otherwise clean GaAs(001)-c(4×4)α, reaction H2(g) + CH3* → H* + CH4(g) (exchange with a surface group; the molecule's H atom bonds to the surface group's C atom, and the rest of the molecule stays on the surface) at a surface Ga atom, a neighbouring As bears H, the dimer is the middle one of its block, 1.28 nm² cell / r²SCAN+rVV10 / H-C distance at the transition state (a bond that the reaction forms): 1.47 Å / H-H distance at the transition state (a bond that the reaction breaks): 1.12 Å / Ga-C distance at the transition state (a bond that the reaction breaks): 2.19 Å / lower bound on the transition state's imaginary frequency: 1519 cm-1
amorphous SiO2 surface with an OH density of 4.1 nm⁻², reaction O-H* + SiMe3Cl → O-SiMe2Cl* + CH4 (first ligand exchange), in-plane supercell area 1.45 nm² / r²SCAN+rVV10 (remark: one patch of a glass that a learned potential made) / H-C distance at the transition state (a bond that the reaction forms): 1.52 Å / Si-O distance at the transition state (a bond that the reaction forms): 1.82 Å / O-H distance at the transition state (a bond that the reaction breaks): 1.10 Å / Si-C distance at the transition state (a bond that the reaction breaks): 2.11 Å / lower bound on the transition state's imaginary frequency: 915 cm-1
Ir(111) clean surface, reaction C5H5* + H* → CpH (ligand's removal by adsorbed hydrogen; following CpH → C5H5* + H*), in-plane supercell area 1.02 nm² / r²SCAN+rVV10 / H-C distance at the transition state (a bond that the reaction forms): 1.47 Å / H-Ir distance at the transition state (a bond that the reaction breaks): 3.26 Å / C-Ir distance at the transition state (a bond that the reaction breaks, shortest of 5): 2.15 Å / C-Ir distance at the transition state (a bond that the reaction breaks, longest of 5): 3.00 Å / lower bound on the transition state's imaginary frequency: 759 cm-1
Cu2O(100) with 5.6 bridging OH per nm² (a model of copper's native oxide), reaction O-H* + HfCp(OMe)3 → O-Hf(OMe)3* + CpH (HfCp(OMe)3 = (cyclopentadienyl)trimethoxohafnium), 1.43 nm² cell / r²SCAN+rVV10 / H-C distance at the transition state (a bond that the reaction forms): 1.32 Å / Hf-O distance at the transition state (a bond that the reaction forms): 2.11 Å / O-H distance at the transition state (a bond that the reaction breaks): 1.34 Å / lower bound on the transition state's imaginary frequency: 987 cm-1
amorphous Al2O3 with 7.2 OH per nm², reaction O-H* + Ru(EtCp)(NC4H4) → O-Ru(NC4H4)* + EtCpH (Ru(EtCp)(NC4H4) = (ethylcyclopentadienyl)(pyrrolyl)ruthenium), 1.11 nm² cell / r²SCAN+rVV10 (remark: one patch of a glass that a learned potential made; the slab has a lower form) / H-C distance at the transition state (a bond that the reaction forms): 1.10 Å / Ru-O distance at the transition state (a bond that the reaction forms): 3.13 Å / O-H distance at the transition state (a bond that the reaction breaks): 2.01 Å / lower bound on the transition state's imaginary frequency: 78 cm-1
otherwise hydrogen-covered GaN(0001) surface, reaction NH3(g) + C2H5* → NH2* + C2H6(g) (exchange with a surface group; the molecule's H atom bonds to the surface group's C atom, and the rest of the molecule stays on the surface) at a surface Ga atom, 0.75 ML H coverage, H on an adjacent Ga, 1.05 nm² surface cell / r²SCAN+rVV10 / H-C distance at the transition state (a bond that the reaction forms): 1.29 Å / N-H distance at the transition state (a bond that the reaction breaks): 1.60 Å / Ga-C distance at the transition state (a bond that the reaction breaks): 2.36 Å / lower bound on the transition state's imaginary frequency: 1027 cm-1
amorphous Ta2O5 with 4.7 OH per nm², carrying the product of O-H* + Ru(EtCp)2 → O-Ru(EtCp)* + EtCpH, reaction Ru(EtCp)* + H2 → RuH* + EtCpH, 1.27 nm² cell / r²SCAN+rVV10 (remark: one patch of a glass that a learned potential made; the saddle covers only part of the step; the slab has a lower form) / H-C distance at the transition state (a bond that the reaction forms): 1.11 Å / Ru-H distance at the transition state (a bond that the reaction forms): 1.58 Å / H-H distance at the transition state (a bond that the reaction breaks): 2.66 Å / lower bound on the transition state's imaginary frequency: 103 cm-1
amorphous InGaZnO4 surface with an OH density of 6.9 nm⁻², reaction O-H* + O-AlEt2* → (O)2AlEt* + C2H6 (later ligand exchange; following O-H* + AlEt3 → O-AlEt2* + C2H6; the grafted Al is bonded to one O and one OH of the surface), in-plane supercell area 1.16 nm² / r²SCAN+rVV10 (remark: one patch of a glass that a learned potential made; other bonds change too; the saddle covers only part of the step) / H-C distance at the transition state (a bond that the reaction forms): 1.33 Å / O-H distance at the transition state (a bond that the reaction breaks): 1.34 Å / Al-C distance at the transition state (a bond that the reaction breaks): 2.14 Å / lower bound on the transition state's imaginary frequency: 1033 cm-1
β-Si3N4(0001) with 6.0 OH and 6.0 NH per nm², reaction O-H* + Hf(MeCp)2Me2 → O-Hf(MeCp)2Me* + CH4 (Hf(MeCp)2Me2 = dimethylbis(methylcyclopentadienyl)hafnium), 1.50 nm² cell / r²SCAN+rVV10 (remark: the slab has a lower form) / H-C distance at the transition state (a bond that the reaction forms): 1.34 Å / Hf-O distance at the transition state (a bond that the reaction forms): 3.33 Å / O-H distance at the transition state (a bond that the reaction breaks): 1.28 Å / Hf-C distance at the transition state (a bond that the reaction breaks): 2.37 Å / lower bound on the transition state's imaginary frequency: 1021 cm-1 / zero-point correction to the transition-state energy (relative to the separated reactants): -0.06 eV
Ge(100)-(2×1):H, one H per surface dimer atom, reaction Ge-H* + AlMe2(OiPr) → Ge-AlMe(OiPr)* + CH4 (ligand exchange on a hydrogen-ended surface), in-plane supercell area 1.28 nm² / r²SCAN+rVV10 / H-C distance at the transition state (a bond that the reaction forms): 1.56 Å / Al-Ge distance at the transition state (a bond that the reaction forms): 2.73 Å / Ge-H distance at the transition state (a bond that the reaction breaks): 1.87 Å / Al-C distance at the transition state (a bond that the reaction breaks): 2.08 Å / lower bound on the transition state's imaginary frequency: 1051 cm-1
hydroxylated bixbyite In2O3(111) surface with a bridging OH density of 3.4 nm⁻², reaction O-ZnEt* + H2O → O-Zn(OH)* + C2H6 (co-reactant's ligand exchange; following O-H* + ZnEt2 → O-ZnEt* + C2H6; the grafted Zn is bonded to one O and one OH of the surface), in-plane supercell area 1.78 nm² / r²SCAN+rVV10 / H-C distance at the transition state (a bond that the reaction forms): 1.35 Å / Zn-O distance at the transition state (a bond that the reaction forms): 2.55 Å / O-H distance at the transition state (a bond that the reaction breaks): 1.34 Å / Zn-C distance at the transition state (a bond that the reaction breaks): 2.09 Å / lower bound on the transition state's imaginary frequency: 1097 cm-1
otherwise H-covered GaN(0001), with one In atom in the nearest like top site that isn't bonded to the site, reaction NH3(g) + CH3* → NH2* + CH4(g) (exchange with a surface group; the molecule's H atom bonds to the surface group's C atom, and the rest of the molecule stays on the surface) at a surface Ga atom, H on three top atoms in four, a neighbouring Ga bears H, 1.05 nm² cell / r²SCAN+rVV10 / H-C distance at the transition state (a bond that the reaction forms): 1.26 Å / N-H distance at the transition state (a bond that the reaction breaks): 1.55 Å / Ga-C distance at the transition state (a bond that the reaction breaks): 2.25 Å / lower bound on the transition state's imaginary frequency: 822 cm-1